Computed values

r2SCAN predicts that HfTiNi2Si2 in Amm2 (+3% biaxial strain in the (001) plane) has a unit cell dimension a of 3.722 Å, a unit-cell edge length b of 3.617 Å, a c of 13.15 Å, a ρ_calc of 7.502 g/cm3, an average nearest-neighbour interatomic distance of 2.510 Å and a minimum distance from Ti to its nearest neighbors of 2.403 Å.
LDA (VWN)+SOC gives NbPd2Al in P4/mmm a computed E_gap of 0.00 eV.
PBEsol gives NbMoSi3C5 in P3m1 a cell volume per atom of 11.5 Å^3/atom.
RPA@r²SCAN predicts that Ni6SiGe in P4/mmm (P4/mmm order with 33% unlike pairs) has a configurational energy (Fm-3m ordering taken as zero) of -14.87 meV per atom.
PBEsol gives 6H-ZnS (-1.5% uniaxial strain along [11-20]) a CBM effective mass of 0.17 m_e. In experiments on unstrained ZnS (hexagonal (C6v)), the electron mass is 0.28 m_e (single crystal).
r²SCAN+rVV10 gives PbHg4SeTe4 in Imm2 a cell volume per atom of 35.7 Å^3/atom.
PBEsol predicts that MgBeCd4Se6 in P3m1 has a cell volume per atom of 25.9 Å^3/atom.
r2SCAN gives Cu2Co2Al7 in C2/m a cell volume per atom of 13.3 Å^3/atom.
PBEsol+D3(BJ) predicts that CsSbH in C2/m has a computed lowest direct bandgap of 0.501 eV.
SevenNet-0 (machine-learned potential) gives Zr5Ni2Ag in P-4m2 an enthalpy of formation of -0.08 eV atom⁻¹.
PET-MAD-S 1.6 (machine-learned potential) gives Hf6PtSn in P-3 an enthalpy of formation of -0.38 eV atom⁻¹.
PBEsol predicts that SrO2 in Pnma (+1.5% biaxial strain in the (010) plane) has a maximum first-shell bond length around strontium of 2.548 Å and a strain perpendicular to the (010) plane of -0.572 %.